Simulation summary

1. Sc2PSe (space group Pmmn), at the lattice parameters of Sc2AsSe: r2SCAN ⟨d_NN⟩ 2.646 Å, average nearest-neighbor distance at the 6-coordinate P site 2.658 Å
2. high-pressure clinoenstatite (MgSiO3), +3.6% shear, axes [001] and [010]: HSE06 ⟨d_NN⟩ 1.695 Å, shortest O–neighbor distance in the first coordination shell 1.585 Å, first-shell O bond distance (max.) 1.685 Å
3. sodium tantalum fluoride (NaTaF6) (space group P4_2/mcm), +6.75% shear, axes [001] and [110]: HSE06 ⟨d_NN⟩ 1.961 Å, shortest Na–neighbor distance in the first coordination shell 2.359 Å, first-shell Na bond distance (max.) 2.384 Å
4. intermetallic Pd2Ni3In2 (space group C2/m), +4.5% shear, axes [100] and [010]: r2SCAN ⟨d_NN⟩ 2.639 Å, shortest In–neighbor distance in the first coordination shell 2.648 Å, first-shell In bond distance (max.) 2.885 Å
5. intermetallic AgCu2 (space group Cmcm), +3% shear, axes [100] and [010]: r2SCAN ⟨d_NN⟩ 2.504 Å, shortest Cu–neighbor distance in the first coordination shell 2.461 Å, first-shell Cu bond distance (max.) 3.126 Å
6. Li3AgH4Se4 (space group P2), at the lattice parameters of NaLi3H4Se4: HSE06 ⟨d_NN⟩ 1.874 Å, average nearest-neighbor distance at the 14-coordinate Ag site 3.177 Å
7. Pt2In3 (space group P-3m1), -4.5% uniaxial strain along [0001], other dimensions held: r2SCAN ⟨d_NN⟩ 2.653 Å, shortest Pt–neighbor distance in the first coordination shell 2.625 Å, first-shell Pt bond distance (max.) 3.128 Å
8. intermetallic Ti3Ni4 (space group I4/mmm), at the lattice parameters of Ti3Pd4: r2SCAN ⟨d_NN⟩ 2.576 Å, average nearest-neighbor distance at the 14-coordinate Ni site 2.872 Å
9. yttrium lutetium oxide (YLuO3) (space group Pnma), biaxially strained by +3% in the (100) plane, cell otherwise fixed: r2SCAN ⟨d_NN⟩ 2.232 Å, shortest Lu–neighbor distance in the first coordination shell 2.211 Å, first-shell Lu bond distance (max.) 2.337 Å
10. cesium nickel rhodium chloride (CsNiRhCl6) (space group P-31m), +3% shear, axes [11-20] and [1-100]: PBEsol ⟨d_NN⟩ 2.424 Å, shortest Ni–neighbor distance in the first coordination shell 2.308 Å, first-shell Ni bond distance (max.) 2.357 Å
11. fergusonite YNbO4, +2.25% shear, axes [100] and [010]: HSE06 ⟨d_NN⟩ 1.941 Å, shortest O–neighbor distance in the first coordination shell 1.840 Å, first-shell O bond distance (max.) 1.912 Å
12. intermetallic Hf2Co2Cu (space group P4/mbm), at the lattice parameters of Hf2Co2Au: r2SCAN ⟨d_NN⟩ 2.582 Å, average nearest-neighbor distance at the 14-coordinate Cu site 2.983 Å
13. magnesium scandium germanide (MgSc2Ge2) (space group P4/mbm), +1.5% shear, axes [001] and [110]: r2SCAN ⟨d_NN⟩ 2.649 Å, shortest Mg–neighbor distance in the first coordination shell 2.752 Å, first-shell Mg bond distance (max.) 2.752 Å
14. strontium calcium tin oxide (SrCaSn2O6) (space group P4/mmm), at the lattice parameters of BaCaSn2O6: HSE06 ⟨d_NN⟩ 2.201 Å, average nearest-neighbor distance at the 12-coordinate Sr site 2.887 Å
15. fluorite-type PtSn2, biaxially strained by +1.5% in the (111) plane, cell otherwise fixed: r2SCAN ⟨d_NN⟩ 2.816 Å, shortest Pt–neighbor distance in the first coordination shell 2.816 Å, first-shell Pt bond distance (max.) 2.842 Å
16. HfTiPd2Ni2Al2 (space group Pmn21), +2% biaxial strain in the (001) plane, other dimensions held: r2SCAN ⟨d_NN⟩ 2.629 Å, shortest Al–neighbor distance in the first coordination shell 2.614 Å, first-shell Al bond distance (max.) 3.158 Å
17. TaVSi6C8 (space group Pm), [100] axis strained by +3%, remaining dimensions unchanged: r2SCAN ⟨d_NN⟩ 1.918 Å, shortest Ta–neighbor distance in the first coordination shell 2.048 Å, first-shell Ta bond distance (max.) 2.107 Å
18. tetragonal PbO, +4.5% shear, axes [100] and [001]: r2SCAN+rVV10 ⟨d_NN⟩ 2.310 Å, shortest O–neighbor distance in the first coordination shell 2.310 Å, first-shell O bond distance (max.) 2.320 Å
19. InGa3P3Sb (space group P3m1), at the lattice parameters of InGa3As3Sb: PBEsol ⟨d_NN⟩ 2.489 Å, average nearest-neighbor distance at the 4-coordinate P site 2.520 Å
20. intermetallic FeCoZn (space group P6_3/mmc), at the lattice parameters of FeCoSi: r2SCAN ⟨d_NN⟩ 2.341 Å, average nearest-neighbor distance at the 11-coordinate Zn site 2.483 Å
21. Al2NAs (space group Pmma), on the lattice of Al2NP: HSE06+D3 ⟨d_NN⟩ 1.950 Å, average nearest-neighbor distance at the 5-coordinate As site 2.430 Å
22. intermetallic VW8 (space group I4/mmm), +1.8% shear, axes [100] and [001]: r2SCAN ⟨d_NN⟩ 2.702 Å, shortest V–neighbor distance in the first coordination shell 2.698 Å, first-shell V bond distance (max.) 2.732 Å
23. scandium nickel manganese germanide (Sc2Ni3MnGe4) (space group P-4m2), at the lattice parameters of Y2Ni3MnGe4: PBEsol ⟨d_NN⟩ 2.482 Å, average nearest-neighbor distance at the 16-coordinate Sc site 3.109 Å
24. molybdenum selenide (MoSe2) (space group R-3m), at the lattice parameters of SnSe2: rev-vdW-DF2 ⟨d_NN⟩ 2.652 Å, average nearest-neighbor distance at the 6-coordinate Mo site 2.652 Å